* O3Rb2 in #220: PBE largest atomic moment 0.21 μB, magnetisation 0.11 T, size of the spin polarisation at Fermi level 100 %, lead of parallel spins over the best other order 5 meV per magnetic atom